Calculations on CoGePd3Si3 in Pm, #6 (at 4 GPa) with optB86b-vdW yield an atomic volume of 14.0 Å^3/atom.
Calculations on WVS2Se2 in P3m1 (at 1.5 GPa) with r2SCAN+rVV10 yield a mean density of states in a window of roughly ±0.2 eV centred on EF of 0.127 states/eV per atom, a spin polarization near the Fermi level of -64.91 % and a largest atomic spin magnetic moment of 0.970 μ_B.
Calculations on TiSi3O8 in P2/m with PW91 yield a CBM effective mass of 1.11 mₑ.
Calculations on Hf2O6Ti in P-3m1, #164 with DFT-PBEsol yield an atomic volume of 10.1 Å^3/atom.